Calculated properties

According to HSE06, Ti_Hf–N_O in monoclinic HfO₂ has a binding energy of the complex (isolated defects minus complex) for (N_O–Ti_Hf)⁺² formed from N_O⁺² + Ti_Hf⁰ of 0.73 eV, a binding energy of the complex (isolated defects minus complex) for (N_O–Ti_Hf)⁻¹ formed from N_O⁻¹ + Ti_Hf⁰ of 0.17 eV, a binding energy of the complex (isolated defects minus complex) for (N_O–Ti_Hf)⁻² formed from N_O⁻¹ + Ti_Hf⁻¹ of -0.35 eV and a binding energy of the complex (isolated defects minus complex) for (N_O–Ti_Hf)⁻³ formed from N_O⁻¹ + Ti_Hf⁻² of -0.64 eV.